| formula | space group | case | theory | result |
|---|---|---|---|---|
| Ca<sub>2</sub>VO<sub>3</sub> | P-3m1 | - | r2SCAN+U+rVV10 | formation energy -2.91 eV per atom |
| Fe<sub>3</sub>Co<sub>4</sub>Ge<sub>2</sub> | P-3m1 | (01-13) surface plane | DFT (r2SCAN) | surface energy 2.34 J/m² |